Computed values

| Formula | System | Theory | Lowest optical-branch frequency at the BZ center (negative for an imaginary mode) [cm⁻¹] |
|---|---|---|---|
| B2 GaCo | shear strain of +2.25% between the [001] and [110] directions | AM05 | 235.2 |